compound  case  method  remark  initial-state chemical shift of the O 1s binding energy from its mean in the defect-free film [eV]  initial-state O 1s core-level binding energy shift relative to the same atom in the defect-free structure [eV]
low-density a-InGaZnO4 model with ρ = 5.24 g·cm⁻³  O atom (bonded to 1 In, 1 Ga and 2 Zn; 3.61 Å from the defect) at interstitial H (charge +1; as a hydroxyl; nearest metals Ga at 2.5 Å, Zn at 2.7 Å, In at 2.9 Å, Ga at 3.0 Å and In at 3.0 Å)  r2SCAN  not checked against measurements; a learned potential made the glass; without the cell's charged background, about 0.2 eV higher per unit of positive charge; with the core hole its sign may differ  0.52  0.11